Crystal	Space group	Method	ΔE_mix vs. P21/c SiSSe and P21/c GeSSe [meV per atom]
ordered Si0.25Ge0.75SSe	P1, No. 1	rev-vdW-DF2	0.486